{"compound": "monoclinic ZrO2", "space_group": "P21/c", "system": "N on O's site next to a vacancy of O, charge 0, spin 1/2, on the O site with 4 Zr at a mean 2.21 Å and the O site with 3 Zr at a mean 2.09 Å, about C1 symmetry, nucleus: Zr with 6 O at 2.08 to 2.28 Å and 1 N at 2.21 Å, 6.23 Å from the atom with the most spin", "method": "r2SCAN on HSE06 geometries", "remark": "hardly checked against measurements for such a metal; much of the isotropic part may be the PAW potential's error; the isotropic part is numerically unsure by about 3 MHz; the orbital term is left out, and may be large; the isotropic part lacks core polarization; in a test radical the isotropic part was over 25% off the all-electron value", "isotropic component of the ⁹¹Zr hyperfine tensor [MHz]": -9.86}